1. ThCrS3 (space group Pnma, #62): SevenNet-0 (machine-learned potential) (remark: not the ground state) cell volume per atom 21 Å^3/atom
2. inverse Heusler Fe2NiGa, neutral nickel vacancy (VNi), periodic cell with 32 atoms: PBEsol average nearest-neighbor outward relaxation at the defect site -0.110 angstrom, maximum host-atom displacement 0.124 angstrom
3. In7As5Sb2 (space group Cm, #8), neutral indium vacancy (VIn) (site 4 of 7), periodic cell with 42 atoms: r2SCAN computed energy of the lowest unoccupied state relative to the highest occupied state 0.000 eV
4. Mo3VSeTe7 (space group P3m1, #156): HSE06 (remark: doubtful: the moment doesn't fit the electron count, so bands are partly filled on this k-mesh) computed energy of the lowest unoccupied state relative to the highest occupied state 0.000 eV, maximum site-projected spin moment 1.816 μB
5. Ti2Ir9Ni (space group P4/mmm, #123), neutral nickel vacancy (VNi), relative to the pure elements, supercell of 48 atoms: MACE-MPA-0 (machine-learned potential) E_form 1.4 eV
6. CuInSiTe4 (space group I-4), Pb substituting for In, 1 in 5: SCAN+rVV10 (remark: doubtful: it includes the strain energy of another functional's geometry) substitution energy 1.0 eV
7. ScGe3 (space group Cmcm, #63), neutral interstitial boron (B_{i}), in the scandium-rich limit, using a cell of 32 atoms: LDA (remark: doubtful: it includes the strain energy of another functional's geometry) E_form 1.2 eV
8. Ca2SnO4 (space group Pbam), Zr substituting for Sn, 1 in 4: r²SCAN+D3(BJ)-ATM substitution energy -5.1 eV
9. omega-phase titanium, substitutional scandium impurity (ScTi) (14-fold site), site fraction 1/36: PBEsol DOS within ~0.4 eV of E_F 1.120 states/eV per atom
10. molybdenum(IV) telluride (MoTe2), two-dimensional structure: PET-OMat-S (machine-learned potential) ΔH_f -0.3 eV per atom
11. Au6CuAgSn6 (space group R3, #146): r2SCAN ΔH_f 0.0 eV per atom
12. LaGa3(100) surface (space group C2/m, #12), 10.9 Å slab: r2SCAN mean distance to the closest neighbouring atom 2.729 angstrom, separation of the film's two opposite outermost atomic planes 9.064 angstrom, shortest interatomic distance 2.573 angstrom